Computed values

We ran RPBE on rescaled r2SCAN geometries on interstitial B in WC (P-6m2) (under 1 bar each of B2H6 and H2, if no compound forms) (remark: not checked against measurements; beyond the dilute limit, so only a formal value) and found that its log10 of the solubility in B atoms per host atom (400 °C) is -1.6 and its log10 of the solubility in B atoms per host atom (800 °C) is 0.8.
We ran r2SCAN+rVV10 on rescaled r2SCAN geometries on B trapped at a vacancy in Au (Fm-3m) (vacancies in equilibrium, under 1 bar each of B2H6 and H2, if no compound forms) (remark: not checked against measurements) and found that its log10 of the solubility in B atoms per host atom (100 °C) is -22.6, its log10 of the solubility in B atoms per host atom (400 °C) is -9.8 and its log10 of the solubility in B atoms per host atom (800 °C) is -3.7.
When interstitial B (Bᵢ) in Nb (Im-3m) (B₂H₆ and H₂ partial pressures of 1 bar each, compound formation neglected) is calculated with r²SCAN (remark: this method missed its lab check on heats of solution; beyond the dilute limit, so only a formal value), the log10 of the solubility in B atoms per host atom (100 °C) is 7.6, the log10 of the solubility in B atoms per host atom (400 °C) is 6.7 and the log10 of the solubility in B atoms per host atom (800 °C) is 6.4.
We ran PBEsol on rescaled r2SCAN geometries on interstitial B (Bᵢ) in V (Im-3m) (B₂H₆ and H₂ partial pressures of 1 bar each, compound formation neglected) (remark: the same calculation in r2SCAN missed its lab check on heats of solution; run without spin, though r2SCAN would give the crystal moments; beyond the dilute limit, so only a formal value) and found that its log10 of the solubility in B atoms per host atom (100 °C) is 4.7, its log10 of the solubility in B atoms per host atom (400 °C) is 5.1 and its log10 of the solubility in B atoms per host atom (800 °C) is 5.3.
We ran r2SCAN+rVV10 on rescaled r2SCAN geometries on interstitial B (Bᵢ) in Al₃Ru₂ (I4/mmm) (B₂H₆ and H₂ partial pressures of 1 bar each, compound formation neglected) (remark: not checked against measurements; beyond the dilute limit, so only a formal value) and found that its log10 of the solubility in B atoms per host atom (400 °C) is -1.8 and its log10 of the solubility in B atoms per host atom (800 °C) is 0.7.
When the B–vacancy complex in W (Pm-3n) (the lowest of the inequivalent W sites, equilibrium vacancy concentration, 1 bar each of B₂H₆ and H₂, compound formation suppressed) is calculated with r2SCAN+rVV10 on rescaled r2SCAN geometries (remark: not checked against measurements), the log10 of the solubility in B atoms per host atom (100 °C) is -25.7, the log10 of the solubility in B atoms per host atom (400 °C) is -11.5 and the log10 of the solubility in B atoms per host atom (800 °C) is -4.8.